First-principles data

PBEsol gives ordered PuSe₀.₂₅S₀.₇₅ (space group Pm-3m) an alloy formation enthalpy from the Fm-3m parent compounds PuSe and PuS of 24.23 meV per atom, a Poisson's ratio (Hill) of 0.264, a longitudinal wave velocity of the polycrystalline aggregate of 3.676 km/s, a transverse sound velocity vt of the polycrystalline aggregate of 2.081 km/s and a Debye temperature from elastic wave velocities of 247.0 K.